Calculated properties

1. loss of one I atom from adsorbed SiHI2 to the Co/Si-terminated CoSi(100) surface, leaving SiHI* and I*: rev-vdW-DF2 (remark: not checked against measurements; a bond is so stretched that an adsorbate may be little more than its pieces) surface reaction energy ΔE, each adsorbate in its own cell 0.00 eV
2. S at the Σ7 twist grain boundary on the (111) plane of fcc Cu, area per solute atom of 1.16 nm²: r2SCAN (remark: this method missed its lab check) E_seg at the most favorable segregation site, relative to a substitutional site in bulk Cu (negative if bound) -0.53 eV
3. zirconium oxide (Pca21), carbon-for-zirconium substitution: r2SCAN unpaired electron count at charge +4 0.0, unpaired electron count at charge +3 1, unpaired electron count at charge +1 1, unpaired electron count at charge 0 0.0, unpaired electron count at charge -2 0.0, C local moment for q = +3 (PAW sphere) 0.00 μB
4. the reaction cyclo[CH2CH2CH2CH2CH2]* → cyclo[CH2CH2CH2CH2CH]* + H* on Al/Ni-terminated NiAl(110): rev-vdW-DF2 breaking C-H bond distance at the TS 1.74 Å, abs(ν_imag) at the TS, rigid slab 889 cm⁻¹, q_Bader(ads) at the TS -0.27 e, ZPE(TS) − ZPE(reactant state) -0.17 eV
5. a-InGaZnO4 (cooling rate 3 K/ps), O atom (bonded to 1 In and 2 Ga; 3.00 Å from the defect) at an O vacancy holding one H (charge +1; as H on metal; the missing O was bonded to 2 In, 1 Ga and 1 Zn; nearest metals Ga at 1.6 Å, Zn at 2.0 Å, In at 2.2 Å, In at 2.6 Å and Zn at 3.3 Å): LAK on r2SCAN geometries (remark: such values missed their lab check; a learned potential made the glass) nuclear quadrupole coupling constant C_Q of ¹⁷O 4.47 MHz
6. hydrogen-terminated Si(001)-2×1 surface, reaction Si2H6(g) + H* → Si2H5* + H2(g) (exchange with a surface group; the molecule's Si atom gives one of its own H atoms to the leaving group, and takes the surface's) at a surface Si atom, surface cell area 2.36 nm²: transition-state theory on HSE06-D3(BJ)//r2SCAN+rVV10 (remark: not checked against measurements) log10 of the number of barrier crossings per second per free site from the gas at 1 Torr, 400 °C -9.4, log10 of the number of barrier crossings per second per free site from the gas at 1 Torr, 600 °C -6.4, log10 of the number of barrier crossings per second per free site from the gas at 1 Torr, 800 °C -4.4, log10 of the number of barrier crossings per second per free site from the gas at 1 Torr, 1000 °C -3.0, log10 k (s⁻¹) for barrier crossing from the adsorbed state, 400 °C -2.4, log10 k (s⁻¹) for barrier crossing from the adsorbed state, 600 °C 1.4
7. monoclinic hafnium dioxide, ruthenium-for-hafnium substitution, charge +1, spin 3/2, about C1 symmetry, nucleus: Ru with 6 O at 1.87 to 2.06 Å, part of the defect and with the most spin: HSE06 (remark: transition-metal guests' couplings missed their lab check; the orbital term is left out, and may be large) ¹⁰¹Ru HFC tensor eigenvalue with the smallest absolute value 64.3 MHz, principal ¹⁰¹Ru hyperfine coupling constant (intermediate in magnitude) 69.8 MHz, largest-magnitude principal value of the ¹⁰¹Ru hyperfine tensor 72.2 MHz, core-polarization part of the isotropic ¹⁰¹Ru hyperfine coupling 21.0 MHz
8. β-Si3N4(0001) surface terminated with 6.0 NH2 and 6.0 NH per nm², band of the scissor of NH2 bonded to two Si (one mode per cell) at the reacting site before the step N-MoF5* + NH3 → N-MoF4(NH2)* + HF (earlier: MoF6 binds at N-H and loses F as HF; one surface proton had also moved), 1.5 nm² supercell: r2SCAN+rVV10 (remark: not checked against measurements) IIR per cell (E ⊥ surface) 22 km/mol